DFT results

crystal, symmetry, method, remark, ΔHf [eV per atom], experimental value
ZrTa5Si4, P4/m, r2SCAN, -, -0.63, -
Sn2PbBi2, I4/mmm, r²SCAN+SOC, doubtful: it includes the strain energy of another functional's geometry, 0.17, -
LiNi2, Fd-3m, OFR2, -, 0.00, -
EuAu, Cmcm, optPBE-vdW, doubtful: it includes the strain energy of another functional's geometry, -0.87, -
NiPbCl6, R-3, PBEsol, -, -0.66, -
Ga3B3As4Sb2, P3m1, PBEsol, -, 0.08, -
MoAl5, R-3c, PET-OMAD-S (machine-learned potential), -, -0.23, -
CrSe, P63/mmc, r2SCAN, -, -0.69, -
In2Ga2As3Sb, Fmm2, r²SCAN+D3(BJ), doubtful: it includes the strain energy of another functional's geometry, -0.33, -
SrTaO3, I4/mcm, HSE06, doubtful: it includes the strain energy of another functional's geometry, -2.95, -
CoPd3Ge2, P3m1, OFR2, doubtful: it includes the strain energy of another functional's geometry, -0.27, -
NaHSe, Ama2, rev-vdW-DF2, -, -0.57, "NaHSe (II, R-3m): formation enthalpy = -27.8 kcal/mol"
chalcopyrite MgSiAs2, I-42d, r2SCAN, -, -0.42, -
Ge2SnSi3C6, P1, SevenNet-l3i5 (machine-learned potential), -, 0.48, -
Cs4Au2BiP, Amm2, TM, -, -0.41, -
RbLuTe2, P6_3/mmc, BEEF-vdW, -, -1.33, -
ReNi7, P-6m2, PET-OMat-S (machine-learned potential), -, 0.03, -
ordered HfGa0.5Al1.5, R-3m, PBEsol, -, -0.46, -
C7H8N4Se, P2_1, r²SCAN+D3(BJ), -, -0.03, -
CaMg6La, P-6m2, HSE06, doubtful: it includes the strain energy of another functional's geometry, -0.07, -
Pt2MoS6, C2/m, PET-OMat-S (machine-learned potential), doubtful: it includes the strain energy of another functional's geometry, -0.32, -
Fe4Pd3Pt2, Imm2, PBEsol, -, -0.07, -
Al2B2PAs3, Cm, RPA@r²SCAN, -, -0.22, -
Ti4CrN4, I4/m, PBEsol, -, -1.63, -
Ba2TaO4, I4/mmm, RPA@r²SCAN, -, -3.03, -
Cd2Hg6S5Se3, P3m1, PBEsol, -, -0.28, -
ordered Mo0.25W0.75Te2, Cm, rVV10, -, -0.05, -
Sr6ZnIn, Cmmm, SevenNet-l3i5 (machine-learned potential), -, -0.16, -
SrMg6Al2, P4/mmm, LDA, doubtful: it includes the strain energy of another functional's geometry, -0.07, -
La5InSe4, I4/m, PBEsol, -, -1.68, -
Cu2TiO4, Fd-3m, PBEsol, -, -1.55, -
P2Te2S, R-3m, RPA@r²SCAN, -, 0.15, -